compound & case & method & remark & C_Q(¹⁷O) [MHz] \\
\hline
amorphous InGaZnO4 & O atom (bonded to 2 In and 1 Zn at 1.88 to 2.09 Å), defect-free, quenched sample 2 & LAK on r²SCAN geometries & such values missed their lab check; a learned potential made the glass & 4.89 \\